HISS gives Au_Si + H near the SiO2/Si(001) interface (3.6 angstroms inside the silicon from interface 1) (remark: one site in one model; not checked against measurements) a H detachment energy to a free atom (electron chemical potential at the Si conduction band bottom, positive if bound) of 2.24 eV.
HISS predicts that an O vacancy with added H near the interface of SiO2 on the polar faces of 4H-SiC (2.6 Å into the a-SiO2 from interface 1, (0001) Si face of 4H-SiC in contact with SiO2) (remark: one site in one model; the carrier is trapped on other atoms nearby; the passivant doesn't stay bonded at the defect; not checked against measurements) has a binding energy of H relative to a free H atom (positive if bound), charge state +1 before and after binding of 3.57 eV.